- Sr2HfTiO6 in P4/mmm: DFT-PBEsol (remark: doubtful) electron effective mass m* 0.64 m_0
- ZrSi2N4 in Pm, no. 6, under uniaxial strain of -2.4% in the [010] direction: DFT (LDA) (remark: doubtful: the k-points may have missed a band edge, or a crossing of bands) electron effective mass m* 1.11 m_0
- 2H-WSe2 in P63/mmc, no. 194, under uniaxial strain of -1% in the [1-100] direction: PBE+D3(BJ) (remark: doubtful) electron effective mass m* 0.43 m_0
- Hg2WO4 in C2/c: rev-vdW-DF2 electron effective mass m* 0.55 m_0
- antifluorite Li2Te, 1 GPa: DFT-r2SCAN electron effective mass m* 0.34 m_0
- ScAl3O6 in R3: mBJ electron effective mass m* 3.66 m_0
- LuNaSSe in I41md, no. 109, under uniaxial strain of +0.5% in the [110] direction: DFT-PBE electron effective mass m* 0.38 m_0
- Pb3SnTe4 in Cmmm, no. 65: DFT-PBEsol (remark: doubtful: the gap is so narrow that the bands may be inverted) electron effective mass m* 0.11 m_0
- ZrTiCl8 in P2: PBE+D3(BJ) (remark: doubtful) electron effective mass m* 5.62 m_0
- Hf2TiSnS8, sheet: DFT-PBE electron effective mass m* 0.36 m_0
- BiCu2InO4 in P2/m: PBE+U electron effective mass m* 0.59 m_0
- Mo3WS8 in Pmm2, no. 25, (010) plane strained biaxially by +0.8%: GFN1-xTB (tight binding) (remark: doubtful: it relaxed to a cell whose proportions differ from the given one's by over 8%) electron effective mass m* 0.81 m_0
- Ba4PbTi5O15 in P4/mmm, no. 123, under uniaxial strain of -1% in the [110] direction: DFT-r2SCAN electron effective mass m* 0.66 m_0
- HfGe3Si2N8 in C2, no. 5: DFT-PBEsol electron effective mass m* 0.35 m_0
- HfZr3O8 in P-4m2: PW91 electron effective mass m* 0.88 m_0
- Sc2TaNbO8 in P2, no. 3, under uniaxial strain of -2.4% in the [100] direction: DFT (LDA) electron effective mass m* 2.09 m_0
- In8P3As5 in Pm, no. 6: DFT-r2SCAN electron effective mass m* 0.03 m_0
- LiBiZr2O6 in P4/mmm, no. 123: AM05 electron effective mass m* 0.45 m_0
- Cd2Mg3Se2Te3 in Cm: DFT-PBE electron effective mass m* 0.14 m_0
- Al4NP3 in R3m: DFT-r2SCAN electron effective mass m* 0.23 m_0
- TiSiC2 in P3m1, no. 156, 12 GPa: GLLB-SC electron effective mass m* 1.00 m_0
- GeSi3 in Cm: RPBE electron effective mass m* 0.26 m_0
- SrPbTi2O6 in P4/mmm, no. 123: DFT-PBE (remark: doubtful) electron effective mass m* 0.65 m_0
- Ag2ClF in P4/mmm, no. 123: r2SCAN+rVV10 electron effective mass m* 0.34 m_0
- cubic perovskite LaAlO3, (111) plane strained biaxially by +1%: DFT-r2SCAN electron effective mass m* 0.57 m_0
- GeSiO4 in P63, no. 173, 3 GPa: DFT-r2SCAN electron effective mass m* 0.53 m_0
- AlN, (10-10) plane strained biaxially by -1%: PW91 electron effective mass m* 0.30 m_0
- SrAl2ZrO6 in P4/mmm, no. 123, 3 GPa: DFT-PBEsol electron effective mass m* 0.58 m_0
- Li2AgSbBr6 in Fm-3m: LAK electron effective mass m* 0.29 m_0
- K2Li8TaNbO10 in P1, no. 1: optB86b-vdW (remark: doubtful) electron effective mass m* 6.59 m_0
- As3N5 in Imm2, no. 44, (100) plane strained biaxially by +2.4%: DFT-r2SCAN electron effective mass m* 0.27 m_0
- ScInAlN3 in Imm2, no. 44: DFT (LDA) electron effective mass m* 0.52 m_0